| Formula | Symmetry | Method | Result | lab value |
|---|---|---|---|---|
| Ca1 Hg1 O2 | R-3m, no. 166 | PBE | cell volume per atom 18 Å³/atom | - |
| TcP | Pnma | r2SCAN | computed bandgap energy 0.0 eV | - |
| Be1 Ca1 Ge1 | P4/nmm, no. 129 | r2SCAN | G-modulus 48 GPa; modulus of elasticity 115 GPa | - |
| As1 Cr2 Gd1 Ge1 | I4mm, no. 107 | r2SCAN | magnetization M 1.4 μB per atom | - |
| As1 Co1 K1 | P4/nmm, no. 129 | r2SCAN+rVV10 | enthalpy of formation -0.3 eV per atom | - |
| brunogeierite (Fe2GeO4) | - | r2SCAN+rVV10 | enthalpy of formation -1.6 eV per atom | - |
| B1 C4 Li1 N4 | P-43m, no. 215 | r2SCAN | ρ 1.17 g cm⁻³; E_coh per atom 5.62 eV per atom | density = 1.228 g/cm³ (cubic, calculated from X-ray cell) |
| rhombohedral CsPbF3 | - | HSE06 | computed minimum vertical gap between the valence and conduction bands 4.77 eV; ρ 5.78 g cm⁻³; ΔE vs. competing phases -15 meV/atom | CsPbF3 (Pm-3m): density = 6 g/cm³ |
| Ti5FeTe2 | I4/mcm | PBE | largest local moment 0.43 μB; saturation magnetic polarisation J_s 0.00 T; magnitude of the spin polarization at the Fermi level 0.0 %; magnetic energy difference ΔE = E_other − E_FM (lowest-energy other order) -3 meV per magnetic atom | - |
| C1 Cd1 N2 | R3, no. 146 | r2SCAN+rVV10 | relative mass taken up as O2 in the first step 31.5 % | - |
| Cu1 Na1 O6 V2 | I222, no. 23 | r2SCAN | computed bandgap energy 0.0 eV | - |
| Ca3 Ir2 O12 Ti2 | Pm, no. 6 | r2SCAN+rVV10 | cell volume per atom 12 Å³/atom | - |
| Ca1 Mo1 N2 | R3m, no. 160 | r2SCAN | magnetization M 0.0 μB per atom | - |
| Cs1 F3 Pd1 | P6_3/mmc, no. 194 | r2SCAN | cell volume per atom 19 Å³/atom | - |
| Au1 Mg3 | P6_3/mmc, no. 194 | PBE | enthalpy of formation -0.4 eV per atom | - |
| CoMnF4 | P2/m | r2SCAN+U | ρ 4.29 g cm⁻³; ΔE vs. competing phases 46 meV/atom | - |